Calculated properties

the gas-phase protolysis RhCl(CO)2 + (CH3)3CNH2 → Rh((CH3)3CNH)(CO)2 + HCl; PBE0-D3(BJ)//ωB97X-D3(BJ) (remark: the same calculation in ωB97M-V missed its lab check on transition metals' reaction enthalpies); reaction enthalpy at 298 K: 66.8 kJ/mol
gas-phase reaction TaH5 + HF → TaH4F + H2; PBE0-D3(BJ); reaction enthalpy at 298 K: -215.4 kJ/mol; reaction entropy at 298 K and 1 bar: -15 J/(mol K)
gas-phase reaction GeMe3(nBu) → GeHMe3 + C4H8, C4H8: 1-butene; ωB97M(2)//PBE0-D3(BJ) (remark: not checked against measurements); reaction enthalpy at 298 K: 110.0 kJ/mol
the gas-phase reaction Al(iPr-amd)(CH3)2 → Al(CH3CH(CH3)NC(CH3)NCHCH3)(CH3)2 + CH3, iPr-amd: N,N'-diisopropylacetamidinate; r2SCAN-D4//PBE0-D3(BJ) (remark: not checked against measurements); reaction enthalpy at 298 K: 281.6 kJ/mol
gas-phase reaction InMe2(nPr) → InHMe2 + propene; r2SCAN-D4//PBE0-D3(BJ) (remark: not checked against measurements); reaction enthalpy at 298 K: 92.0 kJ/mol
gas-phase reaction IrCl(CO)3 → IrCl(CO)2 + CO; rev-vdW-DF2//PBE0-D3(BJ) (remark: not checked against measurements); reaction enthalpy at 298 K: 140.9 kJ/mol
the gas-phase reaction PhEt → cyclo[C(CHCH3)CHCHCHCHCH] + H, PhEt: ethylbenzene; rev-vdW-DF2//PBE0-D3(BJ) (remark: not checked against measurements); reaction enthalpy at 298 K: 354.6 kJ/mol
the gas-phase reaction MnCp2 + NH3 → MnCp(NH2) + CpH; r2SCAN-D4//PBE0-D3(BJ) (remark: not checked against measurements; a ground state's spin is unsure); reaction enthalpy at 298 K: 72.7 kJ/mol
gas-phase reaction CH3CHCO → CH3CH + CO; ωB97M-V//PBE0-D3(BJ) (remark: not checked against measurements); reaction enthalpy at 298 K: 311.1 kJ/mol
gas-phase reaction SiCl3(CH2CH2CH3) + cyclo[OSiH2OSiH2OSiH2OSiH2] → SiCl2(CH2CH2CH3)(OSiH2OSiH2OSiH2OSiH2Cl), second reactant: a molecular model of a siloxane ring of four Si; surface modeled: silica; PW6B95-D3(BJ)//ωB97X-D3(BJ) (remark: not checked against measurements); reaction enthalpy at 298 K: -38.5 kJ/mol
gas-phase reaction Hf(N(CH3)2)3Cp + Si(NH2)4 → Hf(NHSi(NH2)3)(N(CH3)2)2Cp + HN(CH3)2, second reactant: a molecular model of an amino group; surface modeled: silicon nitride; ωB97M-V//ωB97X-D3(BJ) (remark: not checked against measurements; the new group bends back onto the metal, which a surface may not allow); reaction enthalpy at 298 K: -24.4 kJ/mol; Gibbs energy of reaction at 100 °C and 1 bar: -15.2 kJ/mol; Gibbs energy of reaction at 200 °C and 1 bar: -12.7 kJ/mol; Gibbs energy of reaction at 300 °C and 1 bar: -10.2 kJ/mol; Gibbs energy of reaction at 400 °C and 1 bar: -7.7 kJ/mol
homogeneous gas reaction in which Rh(CH2CHCH2)(CO) oxidatively adds SiH2Cl2 to afford RhH(CH2CHCH2)(SiHCl2)(CO); ωB97M-V//ωB97X-D3(BJ) (remark: this method missed its lab check on transition metals' reaction enthalpies; the bond is only partly broken in the product); reaction enthalpy at 298 K: -154.0 kJ/mol; Gibbs energy of reaction at 100 °C and 1 bar: -87.0 kJ/mol; Gibbs energy of reaction at 200 °C and 1 bar: -68.4 kJ/mol; Gibbs energy of reaction at 300 °C and 1 bar: -50.0 kJ/mol; Gibbs energy of reaction at 400 °C and 1 bar: -31.7 kJ/mol
gas-phase reaction PtF2 → PtF + F; PBE0-D3(BJ) (remark: not checked against measurements; spin-orbit coupling is treated only roughly); reaction enthalpy at 298 K: 428.2 kJ/mol; reaction entropy at 298 K and 1 bar: 141 J/(mol K)
gas-phase ligand-exchange reaction RhCl3 + Si2H6 → RhHCl2 + SiH3SiH2Cl; r2SCAN-D4//ωB97X-D3(BJ) (remark: not checked against measurements; a ground state's spin is unsure); reaction enthalpy at 298 K: -107.5 kJ/mol
the gas-phase reaction Al(EtCp)(CH3)2 → Al(EtCp)(CH3) + CH3; PBE0-D3(BJ) (remark: not checked against measurements); reaction enthalpy at 298 K: 310.5 kJ/mol; reaction entropy at 298 K and 1 bar: 156 J/(mol K)
the gas-phase ligand exchange MoF6 + AlI3 → MoF5I + AlFI2; PW6B95-D3(BJ)//ωB97X-D3(BJ) (remark: not checked against measurements); reaction enthalpy at 298 K: -2.4 kJ/mol
the gas-phase abstraction IrF6 + CH3 → IrF5 + CH3F; PW6B95-D3(BJ)//ωB97X-D3(BJ) (remark: the same calculation in ωB97M-V missed its lab check on transition metals' reaction enthalpies; a ground state's spin is unsure; strong spin-orbit coupling is left out); reaction enthalpy at 298 K: -147.5 kJ/mol
addition reaction OsO4 + SiH4 → OsH(O)3(SiH3O) in the gas phase; ωB97M-V//ωB97X-D3(BJ) (remark: not checked against measurements; a species has a lower, rearranged form); reaction enthalpy at 298 K: -15.9 kJ/mol; Gibbs energy of reaction at 100 °C and 1 bar: 25.8 kJ/mol; Gibbs energy of reaction at 200 °C and 1 bar: 37.6 kJ/mol; Gibbs energy of reaction at 300 °C and 1 bar: 49.3 kJ/mol; Gibbs energy of reaction at 400 °C and 1 bar: 61.0 kJ/mol
the gas-phase protolysis NiCp2 + N2H4 → Ni(NH2NH)Cp + CpH; PW6B95-D3(BJ)//ωB97X-D3(BJ) (remark: the same calculation in ωB97M-V missed its lab check on transition metals' reaction enthalpies); reaction enthalpy at 298 K: 110.4 kJ/mol
gas-phase reaction TiEt4 + H2O → TiEt3(OH) + C2H6; ωB97M(2)//PBE0-D3(BJ) (remark: not checked against measurements); reaction enthalpy at 298 K: -186.9 kJ/mol
the gas-phase reaction IrCp(CO)2 → Ir(CO)2 + Cp; ωB97M-V//PBE0-D3(BJ) (remark: not checked against measurements; spin-orbit coupling is treated only roughly); reaction enthalpy at 298 K: 385.6 kJ/mol
gas-phase reaction MoO2Cl2 + H2 → MoO2HCl + HCl; ωB97M(2)//PBE0-D3(BJ) (remark: not checked against measurements); reaction enthalpy at 298 K: 122.6 kJ/mol
gas-phase abstraction from SiHCl3 by atomic oxygen to form SiCl3 and OH; CCSD(T)//ωB97X-D3(BJ); reaction enthalpy at 298 K: -36.2 kJ/mol
gas-phase reaction Al(CH3CH(CH3)O)(CH3)2 + cyclo[NHSiH2NHSiH2] → Al(NHSiH2NHSiH2CH3)(CH3CH(CH3)O)(CH3), second reactant: a molecular model of a silazane ring of two Si; surface modeled: silicon nitride; PW6B95-D3(BJ)//ωB97X-D3(BJ) (remark: not checked against measurements; the new group bends back onto the metal, which a surface may not allow; a structure keeps a stray imaginary mode); reaction enthalpy at 298 K: -164.2 kJ/mol
gas-phase reaction Ga(NEt2)3 → GaH(NEt2)2 + EtN=CHMe; ωB97M(2)//PBE0-D3(BJ) (remark: not checked against measurements); reaction enthalpy at 298 K: 91.6 kJ/mol
the gas-phase reaction PH2Cl → PH + HCl; PBE0-D3(BJ) (remark: not checked against measurements); reaction enthalpy at 298 K: 218.6 kJ/mol; reaction entropy at 298 K and 1 bar: 127 J/(mol K)
gas-phase reaction BH3 → BH + H2; PBE0-D3(BJ) (remark: not checked against measurements); reaction enthalpy at 298 K: 372.6 kJ/mol; reaction entropy at 298 K and 1 bar: 114 J/(mol K)
gas-phase reaction SiH2Br2 → SiHBr + HBr; CCSD(T)//PBE0-D3(BJ); reaction enthalpy at 298 K: 266.8 kJ/mol
gas-phase reaction RhCl(PF3)2 + SiH4 → RhH(PF3)2 + SiH3Cl; PBE0-D3(BJ) (remark: not checked against measurements); reaction enthalpy at 298 K: 12.9 kJ/mol; reaction entropy at 298 K and 1 bar: 20 J/(mol K)
gas-phase reaction MoF5 → MoF4 + F; r2SCAN-D4//PBE0-D3(BJ); reaction enthalpy at 298 K: 424.3 kJ/mol
the gas-phase reaction MoHBr4 → MoBr3 + HBr; PBE0-D3(BJ) (remark: not checked against measurements); reaction enthalpy at 298 K: 57.6 kJ/mol; reaction entropy at 298 K and 1 bar: 150 J/(mol K)
the gas-phase ligand exchange Ru(C2H5)Cp(CO)2 + Si2H6 → RuHCp(CO)2 + CH3CH2SiH2SiH3; r2SCAN-D4//ωB97X-D3(BJ) (remark: not checked against measurements); reaction enthalpy at 298 K: -59.1 kJ/mol